BAs (F4̄3m), Be_i at the B-terminated core of the 90° Shockley partial, Burgers vector 1/6⟨112⟩, line along ⟨110⟩, glide plane (111), core structure: glide set, with the double-period reconstruction, one defect per 13.5 Å of line / HSE06 on r²SCAN geometries (remark: not checked against measurements) / most stable charge state at the dislocation core with the Fermi level at mid-gap: 2 e / ground-state charge of the defect in bulk material away from the dislocation, EF at the middle of the band gap: 2 e / Fermi level above the bulk VBM at which the defect in the bulk changes between charge states +2 and +1: 1.26 eV / Fermi level above the bulk VBM at which the defect in the bulk changes between charge states +1 and 0: 1.63 eV
N on O's site near the interface of amorphous HfO2 on amorphous InGa3Zn2O8, 2.3 Å into the amorphous InGa3Zn2O8 from interface 1 / TASK (remark: one site in one model; shallow levels aren't counted; includes a wider rearrangement of the stack; a more oxidized form may be more stable; its depth differs with its charge) / equilibrium trap charge state with EF at Ev of a-InGa₃Zn₂O₈: 5 e / defect charge state with the Fermi level at the conduction band edge of amorphous InGa₃Zn₂O₈: -1 e
amorphous In-Ga-Zn oxide (In:Ga:Zn = 4:1:1), Ga atom (neighbours O at 1.81, 1.85 and 1.87 Å; nearest metal Zn at 2.67 Å; 1.96 Å from the defect) with the most spin in its sphere at an O vacancy (charge +1; the missing O was bonded to 2 In, 1 Ga and 1 Zn; nearest metals Zn at 1.9 Å, Ga at 2.0 Å, In at 2.5 Å, In at 2.7 Å and Ga at 3.2 Å) / DFT-r2SCAN (remark: not checked against measurements; a learned potential made the glass; the structure isn't a minimum in HSE06; this method's Ga and In couplings were 30 to 70% too small in two measured radicals; the isotropic part lacks core polarization; this form is never the stable one in HSE06) / isotropic average Tr(A)/3 of the ⁶⁹Ga hyperfine tensor: 1134 MHz / ⁶⁹Ga principal hyperfine coupling (smallest in magnitude): 1066 MHz / principal value of A(⁶⁹Ga) with the second-largest magnitude: 1068 MHz / principal value of A(⁶⁹Ga) with the largest magnitude: 1268 MHz
splitting of surface-bound SiI₂OH into surface-bound SiIOH and one iodine adatom on the molybdenum/silicon-terminated (110) face of tetragonal MoSi₂ / rev-vdW-DF2 / dTS(Si-I), breaking bond: 3.87 Å / magnitude of the imaginary frequency at the transition state in the rigid-slab approximation: 39 cm^-1 / Bader charge on the adsorbate in the transition state (net): -0.54 e / change in forward activation energy on including zero-point energy: -0.01 eV
Mo₂C (Pbcn), Ir impurity, chemical-potential range limited by precipitation of the pure elements or by vacancies forming spontaneously, without other compounds as competing phases / RPBE on r²SCAN geometries (remark: not checked against measurements; a lower, disordered structure isn't counted; this route is in doubt) / equilibrium Ea for interstitial diffusion from the ground-state site, Mo-rich: 5.06 eV / equilibrium Ea for interstitial diffusion from the ground-state site, C-rich: 5.34 eV
β-Si₃N₄(0001) with surface Si-H and NH densities of 6.0 and 6.0 nm⁻², etch step (*N)2(*NH)SiH + HF(g) + H2O(g) → (*N)(*NH)SiHF + *NH + H2O(g) (HF breaking the Si-N back bond (to *N), with H2O as the proton's relay), 1.50 nm² surface cell / r²SCAN+rVV10 / outward dipole difference per cell, μ_final − μ_initial, between the surfaces after and before the step, with any gaseous product desorbed: -0.03 e Å
Q³ α-cristobalite SiO₂(101) surface (4.9 SiOH nm⁻²), band of the Si-O stretch of O bonded to Ga and Si (mixed with the Ga-O stretch of O bonded to Ga and Si; one mode per cell) at the reacting site after the step Ga-O-H* + HfCl4 → Ga-O-HfCl3* + HCl (earlier: GaMe3 binds at O-H and loses Me as CH4, then H2O replaces the grafted group's Me with OH, releasing CH4 (twice)), cell area 1.6 nm² / r²SCAN+rVV10 (remark: not checked against measurements; the product may have lower forms) / IR intensity per cell with the field normal to the surface: 300 km/mol
Dy2O3 (Ia-3), interstitial Au / DFT-HSE06 / minimum Au–O interatomic distance in charge state +4: 2.03 Å / minimum Au–O interatomic distance in charge state +3: 2.03 Å / minimum Au–O interatomic distance in charge state +1: 1.99 Å / minimum Au–O interatomic distance in charge state -1: 2.40 Å
amorphous In-Ga oxide (In:Ga = 1:1), Ga atom (bonded to 4 O; 3.95 Å from the defect) at an O vacancy holding one H (charge -1; as H on metal; the missing O was bonded to 3 In and 1 Ga; nearest metals In at 1.6 Å, Ga at 1.7 Å, In at 2.4 Å, In at 2.4 Å and Ga at 3.6 Å) / DFT-r2SCAN (remark: such values missed their lab check; a learned potential made the glass; metals trap two of the electrons, and in HSE06 such forms are almost never as stable as charge +1) / C_Q(⁷¹Ga): 16.3 MHz / ηQ: 0.76
As vacancy close to the GaAs(110)/HfO₂ interface, 3.1 Å into the GaAs from interface 1, the upper (110) face of GaAs against HfO2, at a site bonded to 4 Ga, Fermi level at the VBM of GaAs, against grey As / DFT-r2SCAN (remark: one site in one model; the defect moves or rebonds away from this site; not converged with the cell's size; not checked against measurements) / ΔEf, charge state -3: 4.30 eV
clean Ru(0001), band of the O-C stretch of CH3 bonded to O (one mode per cell) at the reacting site before the step OMe* + H* → MeOH (earlier: MeOH dissociates at a bond to H), cell area 1.0 nm² / rev-vdW-DF2 (remark: such values missed their lab check in r2SCAN+rVV10) / vibrational frequency in the harmonic approximation: 975 cm^-1
C₂H₅(ads) → CH₃(ads) + CH₂(ads) on mixed-terminated (Al/Ru) RuAl(110) / r²SCAN+rVV10//rev-vdW-DF2 (remark: not checked against measurements; the slab's lower magnetic state isn't used) / energy change of the surface reaction, each species adsorbed on its own: 0.05 eV
single adatom of Pt at a step of type A (square microfacet) on Rh(111) / r²SCAN+rVV10 (remark: this method missed its lab check on metal adatoms; the slab's magnetism may be an artefact) / E_ads(step foot) relative to the gas-phase atom (negative = exothermic): -6.142 eV
amorphous Ga-Zn mixed oxide with a molar Ga-to-Zn ratio of 5:1, O atom (bonded to 4 Ga; 2.84 Å from the defect) at an O vacancy (charge +2; the missing O was bonded to 3 Ga; nearest metals Ga at 1.7 Å, Ga at 2.4 Å, Ga at 2.7 Å, Ga at 2.9 Å and Ga at 3.2 Å) / LAK on r²SCAN geometries (remark: such values missed their lab check; a learned potential made the glass) / nuclear quadrupole coupling constant C_Q of ¹⁷O: 2.38 MHz
electron-impact ion-pair formation from gas-phase Cr(CO)₄(NH₃) producing Cr(CO)₄⁻ and NH₃⁺ / r²SCAN-D4//ωB97X-D3(BJ) (remark: not checked against measurements) / thermochemical threshold at 0 K: 9.35 eV
anatase TiO₂ (I4₁/amd), Co dopant on a Ti site, charge +1, spin 1, about Cs symmetry, nucleus: O with 1 Co at 1.77 Å and 2 Ti at 2.01 Å, 1.77 Å from the atom with the most spin / r²SCAN on HSE06 geometries (remark: a lower, rearranged state exists; in a test radical the isotropic part was over 25% off the all-electron value) / Fermi contact hyperfine coupling a_iso of ¹⁷O: -10.8 MHz / A_dip(¹⁷O) (A∥ = A_iso + 2A_dip): -15.8 MHz